WRuO4 [Cmmm], (010) surface, 13.7 Å film
functional: GGA-PBEsol
nearest-neighbor distance averaged over all atoms: 1.947 Å
slab thickness d between the centres of the outermost atoms: 13.02 Å
minimum atomic pair distance r_min: 1.926 Å

TaTiSi₂ (010) [P6̄m2, no. 187], 8.7 Å thick film
functional: GGA-PBEsol
nearest-neighbor distance averaged over all atoms: 2.567 Å
slab thickness d between the centres of the outermost atoms: 7.141 Å
minimum atomic pair distance r_min: 2.533 Å

ordered SrHf₀.₅Ti₀.₅O₃ (100) [I4/m, no. 87], 8.5 Å thick film
functional: GGA-PBE
nearest-neighbor distance averaged over all atoms: 2.057 Å
slab thickness d between the centres of the outermost atoms: 7.715 Å
minimum atomic pair distance r_min: 1.767 Å

In (100) [I4/mmm, no. 139], 16.8 Å thick film
functional: r²SCAN
nearest-neighbor distance averaged over all atoms: 3.249 Å
slab thickness d between the centres of the outermost atoms: 14.79 Å
minimum atomic pair distance r_min: 3.220 Å

SnNi₂Li (110) [Fm3̄m, no. 225], 8.5 Å thick film
functional: GGA-PBE
nearest-neighbor distance averaged over all atoms: 2.528 Å
slab thickness d between the centres of the outermost atoms: 6.966 Å
minimum atomic pair distance r_min: 2.428 Å

ordered Cd₀.₇₅Zn₀.₂₅O (010) [C2/m, no. 12], 4.9 Å thick film
functional: GGA-PBE
nearest-neighbor distance averaged over all atoms: 2.107 Å
slab thickness d between the centres of the outermost atoms: 3.247 Å
minimum atomic pair distance r_min: 1.868 Å

NiPtTi₂Si₂ (010) [P2₁/m, no. 11], 7.4 Å thick film
functional: GGA-PBEsol
nearest-neighbor distance averaged over all atoms: 2.378 Å
slab thickness d between the centres of the outermost atoms: 5.928 Å
minimum atomic pair distance r_min: 2.184 Å

α-SnSe [Pnma, no. 62], 2D sheet, 2 ML
functional: rev-vdW-DF2
nearest-neighbor distance averaged over all atoms: 2.746 Å
thickness d from the bottommost to the topmost atom: 8.747 Å
average interlayer spacing: 5.821 Å